Q: What does rigid-ion Morse (force field) give for TiZr₃O₈ [I4̄2m] (+1.6% biaxial strain parallel to (001), zero out-of-plane strain)?
A: The strain energy Es is 11.18 meV per atom and the mean in-plane stress (negative in compression) is 9.625 GPa.

Q: What does r²SCAN give for Ni₅Pt₂Ru₂ [C2/m]?
A: The D(E) averaged from about 0.2 eV below to about 0.2 eV above EF is 1.173 states/eV per atom, the spin polarization ratio near the Fermi energy is -11.00 % and the maximum local spin moment is 0.902 μB.

Q: What does r²SCAN give for AlCo₂RuC [P4/mmm] (remark: doubtful)?
A: The average volume per atom is 11.1 A^3/atom.

Q: What does PBEsol give for AuIF6 [Immm]?
A: The formation energy per atom is -1.25 eV atom⁻¹.

Q: What does HSE06 give for AgNiTi₄ [P4/mmm] (ε_biax = -2% in the (110) plane)?
A: The D(E) averaged from about 0.2 eV below to about 0.2 eV above EF is 0.471 states/eV per atom, the strain energy Es is 7.324 meV per atom and the mean in-plane stress (negative in compression) is -3.921 GPa.

Task: estimate the PBEsol+DMFT result for RuCa₄O₆ [R3̄c] (uniaxially strained by -2.4% along [0001]).
Answer: largest local d moment surviving at long times in the paramagnet 1.671 μB and highest instantaneous on-site magnetic moment of the d electrons 2.038 μB

Q: What does PBEsol give for Heusler AlNi₂Ti?
A: The D(E) averaged from about 0.2 eV below to about 0.2 eV above EF is 0.855 states/eV per atom and the mean carrier speed at the Fermi energy is 2.895 10⁵ m/s.

Q: What does r²SCAN give for ZnY2GeN4 [I-42m]?
A: The electron band mass is 0.24 m_0.